PET-OMat-S (machine-learned potential) gives intermetallic Cr12FeRu2 [I4/m, tetragonal] a volume of 11.8 Å³/atom. DFT (r2SCAN) predicts that the (100) surface of ZrTa2N [P4/nmm] (8.2 Å film) has a work function of 3.49 eV. DFT (r2SCAN) predicts that Ni substituting for Cu (site 2 of 2) in Cu2SnS3 [Cc] (1 in 12) has a lattice constant a of 6.651 Å, a lattice constant b of 11.53 Å, a lattice constant c of 6.641 Å, a mean distance from the doped site to its 4 nearest neighbours of 2.248 Å and a change in volume per atom of -0.266 %. hybrid DFT (HSE06) gives MgZn3SeSTe2 [C2, monoclinic] a density of 4.700 g/cm³, a mean distance to the nearest neighbour of 2.509 Å, a lattice constant a of 8.358 Å, a lattice constant b of 23.59 Å, a lattice constant c of 5.927 Å and a β of the conventional cell of 134.8 °. rev-vdW-DF2 gives Zr3GeS2Se6 [P1, triclinic] a volume of 24.7 Å³/atom. BLYP gives a neutral Ta monovacancy (V_Ta) (next to 2 Ir and 6 Mo) in intermetallic Ta4Mo3Ir [Pmmm, orthorhombic] (32-atom cell, from the pure elements) (remark: doubtful: it includes the strain energy of another functional's geometry) a formation energy of 3.12 eV. DFT-PBEsol gives Hf replacing La (Hf_La) (site 3 of 5) in intermetallic La12In3Ga [P4/mmm, tetragonal] (1 in 24) a substitution energy of 0.86 eV. hybrid DFT (HSE06) gives a neutral O monovacancy (V_O) in antiperovskite La3InO [Pm-3m, cubic] (40-atom cell) a density of states within about 0.4 eV of the Fermi level of 0.553 states/eV per atom. MS1 predicts that CsAsS3 [Immm, orthorhombic] has a formation energy of -0.59 eV/atom. GAM predicts that Ta substituting for Ti in Ruddlesden-Popper Sr2TiO4 [I4/mmm] (1 in 9) (remark: doubtful: it includes the strain energy of another functional's geometry) has a substitution energy of 0.75 eV. DFT-PBEsol predicts that Ga substituting for Si (next to 4 Ni and 6 V) in VNiSi [P3m1] (1 in 12) has a lattice constant a of 3.793 Å, a lattice constant c of 9.672 Å, a mean distance from the doped site to its 10 nearest neighbours of 2.581 Å and a change in volume per atom of 0.412 %. SOGGA gives a (110)-oriented surface of intermetallic CaAuInGa [C2/m, monoclinic] (8.2 Å film) a work function of 3.04 eV. r2SCAN+rVV10 gives Ga7AlN8 (gallium aluminum nitride) [P3m1, trigonal] a calculated widest gap near the Fermi level of 2.527 eV and a calculated gap between filled and empty levels of 2.527 eV. N12 predicts that Zn4InGaMg2 [P-1] has a density of states within about 0.4 eV of the Fermi level of 0.330 states/eV per atom. DFT (r2SCAN) predicts that In replacing Mg (In_Mg) in intermetallic MgHfNiZn [F-43m, cubic] (1 in 8) has a substitution energy of -0.31 eV. DFT (r2SCAN) gives a (100)-oriented surface of CoSi (cobalt monosilicide) [Pnma, orthorhombic] (10.6 Å film) a mean distance to the nearest neighbour of 2.299 Å, a distance between the film's outermost nuclei of 9.995 Å and a shortest distance between two atoms of 2.275 Å. DFT (r2SCAN) gives Hf replacing vanadium (Hf_V) in pyrochlore Y2V2O7 (1 in 8) a density of states within about 0.4 eV of the Fermi level of 0.179 states/eV per atom, a spin polarisation near the Fermi level of 99.88 %, a net spin moment of the cell of 7 μB and a largest spin moment on one atom of 0.922 μB. DFT (LDA) predicts that Hf replacing Mg (Hf_Mg) in spinel dimagnesium silicate (1 in 8) (remark: doubtful: it includes the strain energy of another functional's geometry) has a substitution energy of 3.15 eV. DFT (r2SCAN) gives the (010) surface of Ba4PI5 [C2/m] (9.7 Å film) an electron affinity of 2.05 eV. DFT-PBEsol predicts that Cd replacing In (Cd_In) (site 2 of 4) in In4AlAsSb4 [P1, triclinic] (1 in 12) (remark: doubtful) has a substitution energy of 0.44 eV. PBEsol+SOC gives intermetallic PuRh3 [R-3m, rhombohedral] (remark: doubtful: a missing or small moment may come from starting with too little spin, or none) a density of states within about 0.4 eV of the Fermi level of 2.280 states/eV per atom. r2SCAN+D3(BJ) predicts that a neutral S monovacancy (V_S) (site 4 of 10) in NbTi2Mo2S10 (niobium titanium molybdenum sulfide) [Cm, monoclinic] (30-atom cell) has a mean outward shift of the defect site's first shell of neighbours of 0.247 Å and a largest shift of a host atom of 0.601 Å. DFT-PBEsol predicts that a (001)-oriented surface of Sc2O (scandium oxide) [I4_1/amd, tetragonal] (12.0 Å film) has a work function of 2.95 eV. DFT (r2SCAN) gives intermetallic NiAl2 [C2/m, monoclinic] a shortest distance between two atoms of 2.446 Å. PET-OMat-S (machine-learned potential) predicts that a neutral Co monovacancy (V_Co) (next to 4 Co and 8 Ni) in intermetallic Co2Ni3Cu2 [I4mm, tetragonal] (35-atom cell, from the pure elements) has a formation energy of 1.64 eV. GW (G0W0@r2SCAN) gives Bi replacing Pd (Bi_Pd) (site 2 of 2) in Ba2CaPd3O6 (barium calcium palladium oxide) [Fmmm, orthorhombic] (1 in 6) a calculated gap between filled and empty levels of 0.792 eV. DFT (r2SCAN) predicts that a neutral P monovacancy (V_P) (4-fold site) in Ba3Cu4P4 (barium copper phosphide) [P-3m1, trigonal] (33-atom cell, from the pure elements) has a formation energy of 0.52 eV. vdW-DF-C09 predicts that WSO2 [P4/mmm, tetragonal] has a bulk modulus of 181 GPa. HLE17 predicts that intermetallic Mn2FePtNi4 [P-1, triclinic] has a magnetic moment of 1.62 μB/atom. HSE06+D3(BJ) gives Bi replacing Te (Bi_Te) (site 1 of 4) in AuGaTe2 (gold gallium telluride) [P1, triclinic] (1 in 12) a substitution energy of 0.64 eV. DFT (r2SCAN) gives Li replacing Ga (Li_Ga) in MAX-phase V2GaC (1 in 8) a substitution energy of 1.16 eV. hybrid DFT (HSE06) gives a (10-10) film of Ti6NiAs2 (about 12 Å thick (on the ordered crystal's own axes)) a magnetic moment of 0.29 μB/atom.